TaAuZn<sub>2</sub> (Fm-3m) was studied in HSEsol+SOC, where its DOS within ~0.2 eV of E<sub>F</sub> equals 0.417 states/eV per atom and its average v<sub>F</sub> equals 3.802 10⁵ m/s.
Within r²SCAN+rVV10, NiAg<sub>3</sub>In<sub>2</sub> (Pm) (on the lattice of AuAg3In2) is found to have a DOS within ~0.2 eV of E<sub>F</sub> of 0.355 states/eV per atom.
Cd4Cu (I4/mmm) (on the lattice of Au4Cu) was studied in BEEF-vdW, where its DOS within ~0.2 eV of E<sub>F</sub> equals 0.342 states/eV per atom.
LaSc2NO2 (P-3m1) was studied in mBEEF, where its DOS within ~0.2 eV of E<sub>F</sub> equals 0.177 states/eV per atom.
Within DFT (LDA), CuGeSbTe (R3m) (+2.4% shear strain between [0001] and [11-20]) is found to have a DOS within ~0.2 eV of E<sub>F</sub> of 0.214 states/eV per atom and an average v<sub>F</sub> of 4.988 10⁵ m/s.
Ta<sub>3</sub>W (P4/mmm) was studied in BLYP, where its DOS within ~0.2 eV of E<sub>F</sub> equals 1.156 states/eV per atom and its average v<sub>F</sub> equals 5.440 10⁵ m/s.
Within AM05, Pt<sub>2</sub>NiCuAl<sub>2</sub> (R3m) is found to have a DOS within ~0.2 eV of E<sub>F</sub> of 0.539 states/eV per atom.
CaPdAuAg (I-4m2) was studied in DFT-PBEsol, where its DOS within ~0.2 eV of E<sub>F</sub> equals 0.260 states/eV per atom, its average v<sub>F</sub> equals 8.602 10⁵ m/s, its arithmetic mean of the Voigt and Reuss shear moduli equals 38.13 GPa, its Hill Young's modulus E<sub>H</sub> equals 101.4 GPa, its elastic constant C<sub>11</sub> equals 128.4 GPa and its elastic constant C<sub>12</sub> equals 80.75 GPa.
Tl<sub>3</sub>H<sub>2</sub>F (Immm) (at 1.5 GPa) was studied in DFT-PBEsol, where its DOS within ~0.2 eV of E<sub>F</sub> equals 0.326 states/eV per atom.
Within r²SCAN+rVV10, Pb2Hg2AsP2Sb (C2) is found to have a DOS within ~0.2 eV of E<sub>F</sub> of 0.088 states/eV per atom.
NiCu<sub>2</sub>In (P4/mmm) was studied in DFT (LDA), where its DOS within ~0.2 eV of E<sub>F</sub> equals 0.480 states/eV per atom and its average v<sub>F</sub> equals 6.032 10⁵ m/s.
ordered Sr<sub>0.5</sub>Ca<sub>0.5</sub>PdSi (P4mm) was studied in vdW-DF-C09, where its DOS within ~0.2 eV of E<sub>F</sub> equals 0.608 states/eV per atom.
Within r²SCAN+SOC, LaYCu2 (P4/mmm) is found to have a DOS within ~0.2 eV of E<sub>F</sub> of 0.741 states/eV per atom.
Mo<sub>3</sub>GeSi<sub>2</sub> (P4/mmm) (on the lattice of Ru3GeSi2) was studied in DFT (r2SCAN), where its DOS within ~0.2 eV of E<sub>F</sub> equals 0.899 states/eV per atom, its isotropically averaged Drude plasma energy equals 7.478 eV, its in-plane Drude plasma frequency equals 7.735 eV, its unscreened plasma frequency along c equals 6.936 eV, its direction-averaged ρλ equals 5.051 10⁻¹⁶ Ω m² and its product of resistivity and electron mean free path in the ab plane equals 4.636 10⁻¹⁶ Ω m².
ZrAu<sub>4</sub>Ag (C2/m) was studied in DFT-PBEsol (remark: doubtful: the cells may differ in a second way, such as a distortion that only some of them made, so their differences needn't come from the stated change), where its DOS within ~0.2 eV of E<sub>F</sub> equals 0.473 states/eV per atom, its isotropically averaged Drude plasma energy equals 4.510 eV and its direction-averaged ρλ equals 14.78 10⁻¹⁶ Ω m².
Within SCAN+rVV10, Au5Ag (P-62m) is found to have a DOS within ~0.2 eV of E<sub>F</sub> of 0.278 states/eV per atom.
Within hybrid DFT (HSE06), MnFe<sub>5</sub>P (P4/mmm) (remark: doubtful: the cell isn't fully relaxed) is found to have a DOS within ~0.2 eV of E<sub>F</sub> of 0.351 states/eV per atom, a spin polarization P close to the Fermi level of -3.02 % and a max. atomic spin moment m<sub>s</sub> of 4.042 μ_B.
RuPdNi<sub>2</sub>Ge<sub>2</sub> (P4mm) was studied in DFT (r2SCAN), where its DOS within ~0.2 eV of E<sub>F</sub> equals 0.681 states/eV per atom, its isotropically averaged Drude plasma energy equals 2.532 eV, its in-plane Drude plasma frequency equals 2.452 eV, its unscreened plasma frequency along c equals 2.684 eV, its direction-averaged ρλ equals 20.98 10⁻¹⁶ Ω m² and its product of resistivity and electron mean free path in the ab plane equals 21.70 10⁻¹⁶ Ω m².
Within hybrid DFT (HSE06), PdB (Cmcm) is found to have a DOS within ~0.2 eV of E<sub>F</sub> of 0.246 states/eV per atom and an average v<sub>F</sub> of 7.583 10⁵ m/s.
MoCoRh<sub>5</sub>In (Pmmm) was studied in DFT (r2SCAN), where its DOS within ~0.2 eV of E<sub>F</sub> equals 0.781 states/eV per atom, its spin polarization P close to the Fermi level equals 3.79 % and its max. atomic spin moment m<sub>s</sub> equals 1.997 μ_B.
V<sub>2</sub>CoSi<sub>2</sub> (Immm) was studied in r²SCAN+rVV10, where its DOS within ~0.2 eV of E<sub>F</sub> equals 0.737 states/eV per atom.
Within DFT-PBEsol, Ta<sub>2</sub>W<sub>3</sub>V<sub>4</sub> (P-3m1) is found to have a DOS within ~0.2 eV of E<sub>F</sub> of 1.103 states/eV per atom, an arithmetic mean of the Voigt and Reuss shear moduli of 56.87 GPa, a Hill Young's modulus E<sub>H</sub> of 158.0 GPa, an elastic constant C<sub>11</sub> of 312.8 GPa, an elastic constant C<sub>12</sub> of 197.1 GPa and an elastic constant C<sub>13</sub> of 206.6 GPa.
Within BEEF-vdW, Rh<sub>2</sub>PdZn<sub>3</sub> (P4/mmm) (at 8 GPa) is found to have a DOS within ~0.2 eV of E<sub>F</sub> of 0.405 states/eV per atom.
Hf<sub>2</sub>CSe (R-3m) was studied in PBEsol+SOC, where its DOS within ~0.2 eV of E<sub>F</sub> equals 0.303 states/eV per atom and its average v<sub>F</sub> equals 3.389 10⁵ m/s.